Simulation summary

When MgCdHg2Te4 in P3m1, trigonal is calculated with PBEsol0 (remark: doubtful: differences from other cells or methods may come from unequal k-meshes, smearings or other settings), the calculated energy gap is 1.2 eV.

We ran GW (G0W0 from PBEsol) on C8H10N2 in P2_1/c, monoclinic (at 8 GPa) and found that its calculated E_g^dir is 8.057 eV.